Computed values

- ordered Hf0.25Zr0.5Ti0.25N (P2/m, monoclinic), W substitutional on Zr (W_Zr) (site 2 of 2), +1.2% biaxial strain in the (001) plane ({0001} of the parent hexagonal lattice), 12.5% W doping: PBEsol a 5.407 angstrom, length of lattice vector b 3.195 angstrom, lattice parameter c 5.515 angstrom, average nearest-neighbor distance at the 6-coordinate dopant site 2.268 angstrom, relative change in mean atomic volume -0.546 %